Calculated properties

[optB88-vdW//r2SCAN+rVV10] amorphous SiO2 with 4.1 OH per nm², MoF6 adsorbed on a full inhibitor layer of (dimethylamino)trimethylsilane (bound by SiMe3(NMe2) + H* → SiC3H9* + C2H7N; 2.8 per nm²), 1.45 nm² cell (remark: not checked against measurements; one patch of a glass that a learned potential made; the slab has a lower form): energy change on adsorption of the intact molecule (negative if bound) = -0.45 eV